Calculated properties

r2SCAN+D3(BJ) predicts that C$_{3}$Cl$_{3}$BrN$_{2}$S$_{3}$ (P2$_{1}$/m) (remark: doubtful) has a hole mass (harmonic mean over directions) of 3.718 m_e. r2SCAN+D3(BJ) predicts that SiCl$_{3}$ (R$\bar{3}$) (-0.8% biaxial strain in the (0001) plane) has a hole mass (harmonic mean over directions) of 2.361 m_e, an energy relative to the unstrained cell of 0.540 meV/atom and a mean in-plane stress, positive in tension of -0.187 GPa.